Crystal	Symmetry	System	Functional	Remark	Result
ordered GeSe0.75S0.25	P-1, No. 2	Au-for-Ge substitution (Au_Ge), ordered alloy, Wyckoff position 2i with 1 S and 2 Se neighbors at an average distance of 2.53 Å	r2SCAN+rVV10 with HSE06 band edges	this method missed its lab check on levels	zero-phonon energy for hole capture at a centre of charge -3 1.00 eV; Franck-Condon shift dFC for capture of a hole by a center of charge -3 0.27 eV; ΔEb (classical, nonradiative hole capture, q = -3) 0.49 eV
PZT 50/50	R3m, No. 160	vanadium-for-Pb substitution, 3a site, CN = 9 (O), d_avg = 2.77 Å	DD-RSH-CAM	a charge may not be stable; this method missed its lab check on levels	zero-phonon energy for hole capture at a centre of charge 0 2.57 eV; Franck-Condon shift dFC for capture of a hole by a center of charge 0 1.30 eV; average phonon energy for hole capture in charge state 0 61 meV; ΔEb (classical, nonradiative hole capture, q = 0) 0.31 eV; vertical emission energy for radiative hole capture by the 0 state 1.27 eV; emission linewidth at 300 K for hole capture by the 0 charge state 0.73 eV